Computed values

HISS + transition-state theory with a kT/h prefactor run on oxygen vacancy near the SiO₂/Si(110) interface, 5.0 Å into the amorphous SiO2 from interface 1, total charge 0, reaction: Si-Si + a free H atom → Si• + H-Si, or a bridge of H (remark: one path at one site in one model; not checked against measurements) finished: log₁₀ of the forward reaction rate (s⁻¹) including zero-point energy at 125 °C = -6.9, log₁₀ of the forward reaction rate (s⁻¹) including zero-point energy at 400 °C = 1.5, log10 of the reverse-reaction rate per second with zero-point vibrational energy correction, 125 °C = -24.6, log10 of the reverse-reaction rate per second with zero-point vibrational energy correction, 400 °C = -9.0
PBEsol run on Ru substituted on the Co sublattice at the Si-terminated CoSi₂(111) ‖ Si-terminated 3C-SiC(111) coincidence interface, 1 solute per 1.10 nm², 9:13 surface unit cell match, twist angle 13.9°, SiC strain 1.5% and 1.5% (remark: the same calculation in r2SCAN missed its lab check; an idealized interface, with no sites tried inside the SiC; includes a transfer of charge that parted faces wouldn't have) finished: Δ(2γ_int) per solute atom in the Rice-Wang model, solute on the SiC fracture surface (negative = embrittling) = 1.78 eV
ωB97M-V//r2SCAN+rVV10 run on HBr adsorbed on AlN(0001), with three F for every four top Al atoms, coverage 1.00 per nm², reacted: split into Br (on Al) and H (on F), 1 Br-H bond opened (remark: not checked against measurements; the slab has an unscreened polarization field; other products may be lower) finished: energy of reactive adsorption from the gas phase, negative for exothermic adsorption = -1.18 eV
r2SCAN run on orthorhombic Ni₂Si (dinickel silicide) (space group Pnma), Sᵢ migration, transition state (highest barrier) for (001) in-plane diffusion, S surrounded by 4 Ni and 2 Si, host Si off its lattice positions finished: net Bader charge of sulfur = -0.99 e, Bader atomic volume of sulfur = 13.5 Å³
r2SCAN run on cubic yttrium oxide (space group Ia3̄), Al substitutional on Y (Al_Y), charge 0, C2 symmetry, further mode above the host's phonon bands: the only one, largest on an O with 3 Y as neighbours finished: wave number within the harmonic approximation = 644 cm^-1
LDA on r2SCAN+rVV10 geometries run on freestanding (001)-oriented tetragonal Hf₀.₅Zr₀.₅O₂ (P42/nmc) thin film with a thickness of 6 cation layers, indexed using lattice parameters 3.6, 3.6 and 5.2 Å, alternating planes of hafnium and zirconium, uptake of 1 HF per 26 Å² cell on each face (remark: not checked against measurements; the film left that phase as it relaxed, and what it became depends on the search) finished: surface excess energy per unit area relative to the parent crystal and gaseous HF at 0 K, averaged over both sides = -0.169 J m⁻², formation energy relative to monoclinic P21/c bulk and gas-phase HF at 0 K = 39.6 meV per cation
r2SCAN+rVV10 run on OH-terminated α-cristobalite SiO₂(101) with 4.9 single Si-OH groups per nm², band of the bend of SiH bonded to two N and O (mixed with the torsion of OH bonded to Si; the lower in wavenumber of 2 such; one mode per cell) at the reacting site after the step Hf-O-H* + SiH(NMe2)3 → Hf-O-SiH(NMe2)2* + HNMe2 (earlier: HfCl4 binds at O-H and loses Cl as HCl, then H2O replaces the grafted group's Cl with OH, releasing HCl (three times)), simulation cell of 1.6 nm² (remark: the product may have lower forms) finished: relative contribution of the named vibration to the band = 53 %
DD-PBE0 on HSE06 geometries run on corundum (alumina), Ca substitutional on Al (Ca_Al), charge +2, spin 3/2, about C3 symmetry, nucleus: Al with 6 O at 1.82 to 1.99 Å, 3.25 Å from the atom with the most spin, mean of 3 alike (remark: the ground state is unsure) finished: ²⁷Al nuclear quadrupole coupling constant (NQCC) = 2.74 MHz, N↑ − N↓ in the atom's Voronoi cell = -0.002 electrons
PBEsol on r2SCAN+rVV10 geometries run on shorted metal-ferroelectric-metal structure of Pca2_1 Hf₀.₅Zr₀.₅O₂(111) with Ru(0001) as top and bottom electrodes, 6 cation planes thick, ordered alloy, hcp Ru strained to fit the film, abrupt single-domain model, polarization counted from cubic fluorite, with Sn in place of all the outermost cations at its top interface, polarized away from the top interface (remark: the same calculation in HSE06 missed its lab check; the film became distorted at an interface) finished: EC − EF at the interface that the polarisation points away from = 2.18 eV, φBn at the interface where P points from the film into the electrode = 1.82 eV, φBp at the interface where P points from the electrode into the film = 1.78 eV, Φp (P pointing toward the interface) = 2.14 eV
PBEsol run on cubic (B1) AlN with 6.25% Ca on the cation sublattice and 2.08% compensating vacancies on the N sublattice, 0 GPa, Al₄₅Ca₃N₄₇ quasirandom supercell, single configuration (remark: the same calculation in HSE06 missed its lab check) finished: calculated VBM–CBM gap (counting any defect levels) = 1.2 eV
HSE06 ΔSCF on r2SCAN+rVV10 geometries run on clean (010) surface of β-Ga₂O₃, C atom (bonded to 3 F and C; C-F 1.32 to 1.41 Å, C-C 1.50 Å) of intact adsorbed hexafluoroacetylacetone (enol), adsorbed at a surface density of 0.73 × 10¹⁴ per cm² (remark: not checked against measurements; the surface is metastable, as it has a lower form; at best metastable, as a reacted form is lower; a bond of the surface opens; less sure, as electrons probably drifted into a level that the hole pulls down) finished: C 1s binding energy shift relative to gas-phase Hhfac (C bonded to 3 F and C, at 1.34, 1.34, 1.34 and 1.52 Å from its heavy neighbors) = -0.42 eV
r2SCAN run on an O vacancy with added 2 F near the interface of Al2O3 on cation-terminated In0.5Ga0.5As(001), 0.1 Å into the In0.5Ga0.5As from interface 1, the upper cation-terminated (001) face of In0.5Ga0.5As against Al2O3 (remark: one site in one model; a nearby site is lower; a lower state of another sort isn't counted; not checked against measurements) finished: ΔE_rxn for passivation at EF = (EC + EV)/2 of In₀.₅Ga₀.₅As (molecular F₂ reservoir, negative = exothermic) = -7.88 eV, passivation reaction energy (negative if exothermic) from 2 HF, releasing H2 (Fermi level at mid-gap of In0.5Ga0.5As) = -2.24 eV